* normal-density amorphous SiO₂ generated by bond switching, one Ne atom, lowest-energy interstitial site of one cell, centre 3.1 Å from the nearest pristine host atom, shortest contact with the host Ne···O 3.10 Å, static configuration: r2SCAN+rVV10 (remark: the glass is a bond-switching model) highest harmonic normal-mode frequency of the gas species with the glass network fixed 60 cm⁻¹, rigid-host harmonic frequency ω of guest mode 2 (in descending order of frequency) 50 cm⁻¹, harmonic wavenumber ν̃ of the 3rd highest guest mode in a rigid glass matrix 30 cm⁻¹
* Si₃₂P₄O₇₄ supercell representing PSG with Si/P = 8, one Ar atom, lowest-energy interstitial site of one cell, centre 3.26 Å from the nearest pristine host atom, shortest contact with the host Ar···O 3.27 Å, static configuration: r2SCAN+rVV10 (remark: the glass is a bond-switching model) highest harmonic normal-mode frequency of the gas species with the glass network fixed 70 cm⁻¹, rigid-host harmonic frequency ω of guest mode 2 (in descending order of frequency) 60 cm⁻¹, harmonic wavenumber ν̃ of the 3rd highest guest mode in a rigid glass matrix 30 cm⁻¹
* hydrogenated amorphous silicon carbonitride (SiCN:H) with 39% H (modelled as Si36N22C28H54), one Ne atom, at one cell's bottleneck, in a ring of 12 Si, 5 C and 7 N atoms, centred 1.75 Å from the nearest atom of the undisturbed glass, closest contact Ne to H 2.01 Å, at the transition state: r2SCAN+rVV10 (remark: the glass is a bond-switching model) highest harmonic normal-mode frequency of the gas species with the glass network fixed 330 cm⁻¹, rigid-host harmonic frequency ω of guest mode 2 (in descending order of frequency) 140 cm⁻¹
* H-free a-SiO_xC_y with 9 at.% C (cell composition Si₄₂C₁₀O₆₄), one Ne atom, at the saddle point of the bottleneck found in one amorphous cell, encircled by 6 Si, 1 C and 5 O atoms, centered 1.73 Å from the closest unperturbed network atom, Ne and O making the closest contact at 2.27 Å: r2SCAN+rVV10 (remark: the glass is a bond-switching model) highest harmonic normal-mode frequency of the gas species with the glass network fixed 340 cm⁻¹, rigid-host harmonic frequency ω of guest mode 2 (in descending order of frequency) 290 cm⁻¹
* a-C:H with a hydrogen content of 36 at.% (simulation cell C₉₆H₅₄), one N2 molecule, guest at the transition state, in the ring of 21 C forming one cell's bottleneck, centered 1.34 Å from the nearest atom of the guest-free glass, with a closest N–H contact of 2.03 Å: r2SCAN+rVV10 (remark: the glass is a bond-switching model; for the intact gas, which may also react with the glass) highest harmonic normal-mode frequency of the gas species with the glass network fixed 2450 cm⁻¹, rigid-host harmonic frequency ω of guest mode 2 (in descending order of frequency) 310 cm⁻¹, harmonic wavenumber ν̃ of the 3rd highest guest mode in a rigid glass matrix 260 cm⁻¹, 4th highest harmonic eigenfrequency of the guest with the glass immobilised 170 cm⁻¹, 5th highest harmonic eigenfrequency of the guest with the glass immobilised 160 cm⁻¹
* amorphous SiOCN with 11 at.% H (Si₄₀O₄₀N₁₈C₁₀H₁₄ model), one triplet O2 molecule, at one cell's bottleneck, in a ring of 11 Si, 1 C, 3 N and 7 O atoms, centred 2.2 Å from the nearest atom of the undisturbed glass, closest contact O to H 2.36 Å, at the transition state: r2SCAN+rVV10 (remark: the glass is a bond-switching model; the search can miss sites where the gas takes an electron or reacts) highest harmonic normal-mode frequency of the gas species with the glass network fixed 1620 cm⁻¹, rigid-host harmonic frequency ω of guest mode 2 (in descending order of frequency) 170 cm⁻¹, harmonic wavenumber ν̃ of the 3rd highest guest mode in a rigid glass matrix 150 cm⁻¹, 4th highest harmonic eigenfrequency of the guest with the glass immobilised 140 cm⁻¹, 5th highest harmonic eigenfrequency of the guest with the glass immobilised 120 cm⁻¹
* amorphous SiBCN with 8 at.% H (Si₂₈B₂₄N₅₄C₈H₁₀ model), one Ar atom, saddle-point configuration, bottleneck ring of one model cell (4 Si, 3 B, 7 N), center-to-nearest-atom distance 1.73 Å in the undisturbed glass, minimum contact distance 2.07 Å (Ar···H): r2SCAN+rVV10 (remark: the glass is a bond-switching model) highest harmonic normal-mode frequency of the gas species with the glass network fixed 390 cm⁻¹, rigid-host harmonic frequency ω of guest mode 2 (in descending order of frequency) 260 cm⁻¹
* low-k organosilicate glass (SiCOH) with a 1:1 CH3:Si ratio (Si₂₂C₂₂O₃₃H₆₆ supercell), one H2O molecule, at the transition state in the bottleneck of one simulation cell, centered 1.71 Å from the nearest atom of the unperturbed glass, shortest contact H···O 1.87 Å: r2SCAN+rVV10 (remark: the glass is a bond-switching model; a lower path may be missing) 7th highest harmonic eigenfrequency of the guest with the glass immobilised 210 cm⁻¹, 8th highest harmonic eigenfrequency of the guest with the glass immobilised 170 cm⁻¹
* sp²-bonded amorphous BN, one Ne atom, transition-state structure in the ring of 9 B and 9 N forming one cell's limiting constriction, whose centre lies 2.17 Å from the nearest atom of the undistorted network, shortest contact 2.36 Å from guest Ne to host N: r2SCAN+rVV10 (remark: the glass is a bond-switching model) highest harmonic normal-mode frequency of the gas species with the glass network fixed 300 cm⁻¹, rigid-host harmonic frequency ω of guest mode 2 (in descending order of frequency) 120 cm⁻¹
* amorphous SiN:H containing 20 at.% hydrogen (modeled as Si₄₄N₆₂H₂₆), one HF molecule, at one cell's bottleneck, in a ring of 7 Si and 7 N atoms, centred 0.88 Å from the nearest atom of the undisturbed glass, closest contact H to H 1.09 Å, at the transition state: r2SCAN+rVV10 (remark: the glass is a bond-switching model; for the intact gas, which may also react with the glass) highest harmonic normal-mode frequency of the gas species with the glass network fixed 2400 cm⁻¹, rigid-host harmonic frequency ω of guest mode 2 (in descending order of frequency) 1030 cm⁻¹, harmonic wavenumber ν̃ of the 3rd highest guest mode in a rigid glass matrix 720 cm⁻¹, 4th highest harmonic eigenfrequency of the guest with the glass immobilised 420 cm⁻¹, 5th highest harmonic eigenfrequency of the guest with the glass immobilised 250 cm⁻¹
* a-Si:H with 10 at.% H (H₁₂Si₁₀₈ model), one CH4 molecule, at one cell's bottleneck, in a ring of 16 Si atoms, centred 1.46 Å from the nearest atom of the undisturbed glass, closest contact H to H 1.82 Å, at the transition state: r2SCAN+rVV10 (remark: a learned potential made the glass) 13th highest harmonic eigenfrequency of the guest with the glass immobilised 330 cm⁻¹, 14th highest harmonic eigenfrequency of the guest with the glass immobilised 240 cm⁻¹
* amorphous organosilicate dielectric (SiCOH) averaging 0.33 methyl groups per silicon atom (simulated as Si₃₀C₁₀O₅₅H₃₀), one HF molecule, at the transition state in the bottleneck of one simulation cell, centered 1.54 Å from the nearest atom of the unperturbed glass, shortest contact H···O 2.21 Å: r2SCAN+rVV10 (remark: the glass is a bond-switching model) highest harmonic normal-mode frequency of the gas species with the glass network fixed 3930 cm⁻¹, rigid-host harmonic frequency ω of guest mode 2 (in descending order of frequency) 470 cm⁻¹, harmonic wavenumber ν̃ of the 3rd highest guest mode in a rigid glass matrix 240 cm⁻¹, 4th highest harmonic eigenfrequency of the guest with the glass immobilised 140 cm⁻¹, 5th highest harmonic eigenfrequency of the guest with the glass immobilised 110 cm⁻¹
* amorphous HfO2, one Ne atom, at one cell's bottleneck, centred 1.56 Å from the nearest atom of the undisturbed glass, closest contact Ne to O 2.21 Å, at the transition state: r2SCAN+rVV10 (remark: a learned potential made the glass; bonds of the glass change; the gas only turns or shifts at the saddle) highest harmonic normal-mode frequency of the gas species with the glass network fixed 400 cm⁻¹, rigid-host harmonic frequency ω of guest mode 2 (in descending order of frequency) 300 cm⁻¹
* borophosphosilicate glass (Si₂₈B₆P₄O₇₅, B:P:Si = 3:2:14), one H2O molecule, lowest-energy interstitial site of one cell, centre 2.81 Å from the nearest pristine host atom, shortest contact with the host H···O 1.88 Å, static configuration: r2SCAN+rVV10 (remark: the glass is a bond-switching model) 7th highest harmonic eigenfrequency of the guest with the glass immobilised 180 cm⁻¹, 8th highest harmonic eigenfrequency of the guest with the glass immobilised 130 cm⁻¹, 9th highest harmonic eigenfrequency of the guest with the glass immobilised 110 cm⁻¹
* methyl-terminated OSG (SiCOH) with Me/Si ≈ 0.67 (Si₂₇C₁₈O₄₅H₅₄ cell), one Kr atom, at the transition state in the bottleneck of one simulation cell, centered 2.53 Å from the nearest atom of the unperturbed glass, shortest contact Kr···H 2.77 Å: r2SCAN+rVV10 (remark: the glass is a bond-switching model) highest harmonic normal-mode frequency of the gas species with the glass network fixed 110 cm⁻¹, rigid-host harmonic frequency ω of guest mode 2 (in descending order of frequency) 70 cm⁻¹
* non-crystalline SiC hydrogenated to 42 at.% H (cell formula Si₄₀C₄₄H₆₀), one He atom, lowest-energy interstitial site of one cell, centre 2.42 Å from the nearest pristine host atom, shortest contact with the host He···H 2.44 Å, static configuration: r2SCAN+rVV10 (remark: the glass is a bond-switching model) highest harmonic normal-mode frequency of the gas species with the glass network fixed 200 cm⁻¹, rigid-host harmonic frequency ω of guest mode 2 (in descending order of frequency) 130 cm⁻¹, harmonic wavenumber ν̃ of the 3rd highest guest mode in a rigid glass matrix 100 cm⁻¹
* amorphous Al2O3, one H2 molecule, at one cell's bottleneck, in a ring of 4 Al and 4 O atoms, centred 1.88 Å from the nearest atom of the undisturbed glass, closest contact H to O 1.99 Å, at the transition state: r2SCAN+rVV10 (remark: a learned potential made the glass) highest harmonic normal-mode frequency of the gas species with the glass network fixed 4320 cm⁻¹, rigid-host harmonic frequency ω of guest mode 2 (in descending order of frequency) 1220 cm⁻¹, harmonic wavenumber ν̃ of the 3rd highest guest mode in a rigid glass matrix 1000 cm⁻¹, 4th highest harmonic eigenfrequency of the guest with the glass immobilised 820 cm⁻¹, 5th highest harmonic eigenfrequency of the guest with the glass immobilised 650 cm⁻¹
* amorphous phase of Si₄O₅N₂, one CO2 molecule, at the saddle point of the bottleneck found in one amorphous cell, encircled by 8 Si, 3 N and 5 O atoms, centered 1.88 Å from the closest unperturbed network atom, C and O making the closest contact at 2.39 Å: r2SCAN+rVV10 (remark: a learned potential made the glass; for the intact gas, which may also react with the glass) 7th highest harmonic eigenfrequency of the guest with the glass immobilised 170 cm⁻¹, 8th highest harmonic eigenfrequency of the guest with the glass immobilised 160 cm⁻¹
* hydrogenated amorphous SiCN with 21 atomic percent hydrogen (simulated as Si₄₆N₃₂C₂₆H₂₈), one Xe atom, lowest-energy interstitial site of one cell, centre 2.56 Å from the nearest pristine host atom, shortest contact with the host Xe···H 2.65 Å, static configuration: r2SCAN+rVV10 (remark: the glass is a bond-switching model) highest harmonic normal-mode frequency of the gas species with the glass network fixed 70 cm⁻¹, rigid-host harmonic frequency ω of guest mode 2 (in descending order of frequency) 50 cm⁻¹, harmonic wavenumber ν̃ of the 3rd highest guest mode in a rigid glass matrix 30 cm⁻¹
* amorphous phase of InGaZnO₄, one H2O molecule, lowest-energy interstitial site of one cell, centre 2.01 Å from the nearest pristine host atom, shortest contact with the host H···O 1.46 Å, static configuration: r2SCAN+rVV10 (remark: a learned potential made the glass; for the intact gas, which may also react with the glass) 7th highest harmonic eigenfrequency of the guest with the glass immobilised 500 cm⁻¹, 8th highest harmonic eigenfrequency of the guest with the glass immobilised 410 cm⁻¹, 9th highest harmonic eigenfrequency of the guest with the glass immobilised 240 cm⁻¹
* amorphous Ga2O3, one He atom, at one cell's bottleneck, in a ring of 4 Ga and 4 O atoms, centred 1.59 Å from the nearest atom of the undisturbed glass, closest contact He to O 2.06 Å, at the transition state: r2SCAN+rVV10 (remark: a learned potential made the glass) highest harmonic normal-mode frequency of the gas species with the glass network fixed 810 cm⁻¹, rigid-host harmonic frequency ω of guest mode 2 (in descending order of frequency) 410 cm⁻¹
* amorphous phase of Al₃O₃N, one He atom, at the saddle point of the bottleneck found in one amorphous cell, encircled by 4 Al, 1 N and 3 O atoms, centered 0.97 Å from the closest unperturbed network atom, He and O making the closest contact at 1.87 Å: r2SCAN+rVV10 (remark: a learned potential made the glass; bonds of the glass change) highest harmonic normal-mode frequency of the gas species with the glass network fixed 1020 cm⁻¹, rigid-host harmonic frequency ω of guest mode 2 (in descending order of frequency) 280 cm⁻¹
* amorphous phase of Ta₂O₅, one Ar atom, lowest-energy interstitial site of one cell, centre 2.59 Å from the nearest pristine host atom, shortest contact with the host Ar···O 2.76 Å, static configuration: r2SCAN+rVV10 (remark: a learned potential made the glass) highest harmonic normal-mode frequency of the gas species with the glass network fixed 190 cm⁻¹, rigid-host harmonic frequency ω of guest mode 2 (in descending order of frequency) 120 cm⁻¹, harmonic wavenumber ν̃ of the 3rd highest guest mode in a rigid glass matrix 100 cm⁻¹
* amorphous phase of GeS₂, one Ar atom, at the transition state in the bottleneck of one simulation cell, centered 2.53 Å from the nearest atom of the unperturbed glass, shortest contact Ar···S 3.02 Å: r2SCAN+rVV10 (remark: a learned potential made the glass; the top is approximate, as no saddle converged) highest harmonic normal-mode frequency of the gas species with the glass network fixed 150 cm⁻¹, rigid-host harmonic frequency ω of guest mode 2 (in descending order of frequency) 110 cm⁻¹
* amorphous organosilicate dielectric (SiCOH) with a CH₂ bridge fraction of 0.25 (model composition Si₃₂C₁₆O₄₈H₃₂), one CH4 molecule, saddle-point configuration at the bottleneck of a single glass model, ring made of 10 Si, 3 C and 7 O, centered 1.65 Å from the nearest atom of the undeformed glass, closest gas–glass pair H–H at 1.86 Å: r2SCAN+rVV10 (remark: the glass is a bond-switching model) 13th highest harmonic eigenfrequency of the guest with the glass immobilised 240 cm⁻¹, 14th highest harmonic eigenfrequency of the guest with the glass immobilised 200 cm⁻¹
* a-SiOₓ (x = 1.75, Si₄₀O₇₀ model), one Ar atom, transition-state structure in the ring of 8 Si and 7 O forming one cell's limiting constriction, whose centre lies 2.54 Å from the nearest atom of the undistorted network, shortest contact 2.77 Å from guest Ar to host O: r2SCAN+rVV10 (remark: the glass is a bond-switching model) highest harmonic normal-mode frequency of the gas species with the glass network fixed 210 cm⁻¹, rigid-host harmonic frequency ω of guest mode 2 (in descending order of frequency) 110 cm⁻¹
* amorphous phase of HfAl₂O₅, one He atom, at the saddle point of the bottleneck found in one amorphous cell, encircled by 4 Al, 2 Hf and 6 O atoms, centered 1.55 Å from the closest unperturbed network atom, He and O making the closest contact at 2.06 Å: r2SCAN+rVV10 (remark: a learned potential made the glass) highest harmonic normal-mode frequency of the gas species with the glass network fixed 740 cm⁻¹, rigid-host harmonic frequency ω of guest mode 2 (in descending order of frequency) 290 cm⁻¹